DFT results

r²SCAN gives Li$_{3}$Mg$_{2}$BrO$_{6}$ (C2/m) a formation energy of -1.69 eV per atom.
r²SCAN predicts that EuIn (P4/mmm) has a formation energy of -0.59 eV per atom.
r²SCAN gives La$_{2}$RhPt (Amm2) a formation energy of -1.04 eV per atom.
r²SCAN predicts that Sr$_{2}$AgZnF$_{8}$ (P$\bar{1}$) has a formation energy of -3.05 eV per atom.